r²SCAN predicts that Au2InAl3 (P-4m2) has a C11 of 161 GPa, a C12 of 70.1 GPa, a C13 of 90.1 GPa, a C33 of 144 GPa, a C44 of 43.6 GPa and a C66 of 28.5 GPa.
r2SCAN+U predicts that Ca2Fe2O5 (dicalcium ferrite) (Pnma) has a C11 of 211 GPa, a C12 of 94.2 GPa, a C13 of 96.2 GPa, a C22 of 206 GPa, a C23 of 108 GPa and a C33 of 227 GPa.
r²SCAN gives Ni3VTe2Se2 (Cmm2) a C11 of 54.0 GPa, a C12 of 28.9 GPa, a C13 of 23.4 GPa, a C22 of 87.0 GPa, a C23 of 30.1 GPa and a C33 of 73.0 GPa.
r²SCAN predicts that Ca8Al3 (P-1) has a C11 of 52.6 GPa, a C12 of 17.4 GPa, a C13 of 14.8 GPa, a C22 of 51.5 GPa, a C23 of 12.5 GPa and a C33 of 57.4 GPa.